rutile titanium dioxide (P4_2/mnm), F_O center, charge state +1 by r²SCAN → Ti Bader charge (mean of 3 atoms, 2.1 Å from defect centre) 2.34 e, O Bader charge (one atom, 2.5 Å from the defect center) -1.18 e, O Bader charge (mean of 4 atoms, 2.7 Å from defect centre) -1.16 e, O Bader charge (mean of 4 atoms, 2.8 Å from defect centre) -1.17 e, O Bader charge (mean of 2 atoms, 2.9 Å from defect centre) -1.17 e, O Bader charge (mean of 2 atoms, 3.3 Å from defect centre) -1.17 e
amorphous In-Ga-Zn oxide (In:Ga:Zn = 1:1:4), O atom (neighbours Ga at 1.90 Å (which has 4 O), Zn at 2.02 Å (5 O), Zn at 2.07 Å (4 O), Zn at 2.10 Å (5 O); 3.96 Å from the defect) at an O vacancy (charge 0; the missing O was bonded to 1 In, 1 Ga and 1 Zn; nearest metals Ga at 1.4 Å, Zn at 1.5 Å, In at 2.8 Å, Ga at 3.3 Å and Zn at 3.5 Å) by LAK with a full core hole on r²SCAN geometries (remark: such values missed their lab check; a learned potential made the glass) → ΔE_onset (O K-edge XAS, relative to the same atom without the defect) -0.24 eV, O K-edge NEXAFS centroid shift referenced to the same atom without the defect -0.19 eV
Si(001)-(2×1) with all other surface sites capped by Cl, reaction GeH4(g) → GeH3* + H* (dissociative adsorption) at the two atoms of one dimer (bare Si and bare Si), 2.36 nm² supercell by HSE06-D3(BJ)//r²SCAN+rVV10 with a CCSD(T) cluster correction (remark: not checked against measurements) → pre-reaction adsorption energy, negative when bound -0.56 eV, reaction energy relative to the separated reactants -2.57 eV
AlCl3* dissociation to AlCl2* + Cl* at the (110) surface of tungsten by optB88-vdW//rev-vdW-DF2 (remark: this method puts whole depositions too far uphill; a pose with a barely broken bond is lower) → reaction energy with each species adsorbed separately -0.22 eV
gaseous MoCl4(NMe2), name: tetrachloro(dimethylamido)molybdenum by ωB97M-V//ωB97X-D3(BJ) → E(cation//cation) − E(cation//neutral) -0.28 eV, anion relaxation energy (E_relaxed − E_neutral geometry) -0.29 eV
polar orthorhombic (Pca21) ZrO2 with Sc on 3.12% of the cation sites and Cl on 1.56% of the anion sites, stress-free, one quasi-random Zr31ScO63Cl cell by HSE (remark: not checked against measurements) → theoretical band gap E_g (counting any defect levels) 5.5 eV
MoOCl4 on the bare Ta-terminated θ-TaN(0001) surface, coverage 1.12 per nm², reacted: split into MoCl2 (on Ta), O (on Ta) and 2 × Cl (on Ta), 1 Mo-O and 2 Mo-Cl bonds opened by r²SCAN+rVV10 (remark: the surface is metastable, as it has a lower form) → shortest Mo(adsorbate)-Ta(surface) bond length 2.46 Å, shortest Cl(adsorbate)-Ta(surface) bond length 2.48 Å, shortest O(adsorbate)-Ta(surface) bond length 2.08 Å
bare Co(0001), O atom (in OH; bonded to H, and to 3 Co of the surface; one of 2 alike) of reacted H2O2 (split into 2 × OH (on Co)), coverage 1.19 per nm² by RPBE ΔSCF on r²SCAN+rVV10 geometries (remark: other products may be lower) → O 1s binding energy (referenced to the Fermi level, calibrated to one measured line) 531.63 eV
solid Hf2(C6H15NSi)2(NMe2)4 (C6H15NSi has SMILES CC(C)(C)[Si](C)(C)[N-2]), P21/c phase, molecular solid, 2 formula units in each primitive cell by rev-vdW-DF2 → Hf-N bond length (avg.) 2.049 Å, mean bridged Hf-Hf distance 3.049 Å, shortest intermolecular H···H distance 2.21 Å, minimum intermolecular C–H distance 2.87 Å, shortest intermolecular C···C distance 3.63 Å
h-BN (P63/mmc), Cr on B's site by DD-RSH-CAM (remark: less sure for a partly filled d or f shell; a charge may not be stable; this method missed its lab check) → (−1/−2) defect level above the top of the valence band 6.52 eV, (−1/−2) defect level below the bottom of the conduction band 0.21 eV
O-precovered Ru(0001) (0.25 ML, hcp sites, 2×2), C atom (bonded to 3 H and Si; one of 3 alike) of intact adsorbed SiMe3F, surface coverage 0.99 nm⁻² by r²SCAN ΔSCF on r²SCAN+rVV10 geometries (remark: not checked against measurements; the hole is probably overscreened in this small cell) → core-level C 1s binding-energy shift (relative to C bonded to 3 H and Si in gaseous SiMe3F, after adding the adsorbate-free surface's work function) -0.56 eV, final-state (screening) part of the C 1s shift (relative to C bonded to 3 H and Si in gaseous SiMe3F, after adding the adsorbate-free surface's work function) -1.47 eV
indium gallium zinc oxide (R3m), Co_Ga center, ordered configuration, charge state 0, spin S = 2/2 by r²SCAN → d(Co–O) to the closest O atom 1.86 Å, Co–O stretching force constant for the nearest O atom 8.9 eV/Å², Co–O distance (2nd to 4th nearest O atoms) 1.93 Å, Co–O stretching force constant for the 2nd to 4th nearest O atoms 5.8 eV/Å², d(Co–O) for the 5th nearest O atom 1.95 Å, k_stretch(Co–O) for the 5th nearest O 5.8 eV/Å²
layered hexagonal (held flat) ZnO with Li on 4.17% of the cation sites and Ga on 4.17% of the cation sites, stress-free, one quasi-random Zn44Li2Ga2O48 cell by DFT-LDA (remark: not checked against measurements) → energy difference from the wurtzite phase, E − E_wurtzite 110.5 meV per formula unit
the reaction Ti(CH3CH(CH2)CH3)I3* → TiI3* + CH3CH(CH2)CH3* on Al-terminated γ-TiAl(110) by rev-vdW-DF2 → titanium-carbon distance in the activated complex (bond being broken) 3.10 Å, absolute value of the transition-state imaginary frequency, frozen slab 55 1/cm, net charge on the adsorbate at the saddle point (Bader partitioning) -1.53 e, zero-point vibrational energy correction to the forward reaction barrier -0.01 eV
bare monoclinic HfO2(001), O atom (in C5H7O2; bonded to C, and to Hf of the surface; accepting an H bond from O) of reacted acetylacetone (enol) (split into C5H7O2 (on Hf) and H (on O)), coverage 0.95 per nm² by r²SCAN ΔSCF on r²SCAN+rVV10 geometries (remark: its lab check passed, but had no case like this; the surface is metastable, as it has a lower form; other products may be lower) → O 1s XPS binding energy referred to the vacuum level of the surface before adsorption and calibrated to a single measured peak 538.04 eV, O 1s chemical shift referenced to the substrate's own O 1s line 1.99 eV, initial-state contribution to the O 1s core-level shift relative to the substrate peak 1.29 eV, O 1s XPS shift due to final-state effects, measured from the substrate's own peak 0.70 eV
CoSi2(111) without adsorbates, its outer trilayer consisting of one Co plane between two Si planes, O atom (bonded to C and Si) of intact adsorbed Si(OEt)4, surface coverage 0.91 nm⁻² by r²SCAN ΔSCF on r²SCAN+rVV10 geometries (remark: not checked against measurements) → initial-state part of the O 1s shift (relative to O bonded to C and Si in gaseous Si(OEt)4, after adding the adsorbate-free surface's work function) 1.79 eV